## YScSb4 in Amm2, orthorhombic, -1.2% biaxial strain in the (100) plane
GGA-PBE results
a-axis lattice constant: 4.468 Å
unit-cell parameter b: 4.262 Å
c-axis length: 16.31 Å
theoretical density: 6.639 g/cm³
average nearest-neighbor distance ⟨d_NN⟩: 3.122 Å
minimum first-shell coordination distance d_min of Sc: 3.128 Å

## Sb2STe2 in Cm, monoclinic, at 1.5 GPa
r2SCAN+D3(BJ) results
a-axis lattice constant: 14.64 Å
unit-cell parameter b: 4.069 Å
c-axis length: 9.721 Å
theoretical density: 6.102 g/cm³
average nearest-neighbor distance ⟨d_NN⟩: 2.711 Å
minimum first-shell coordination distance d_min of Sb: 2.465 Å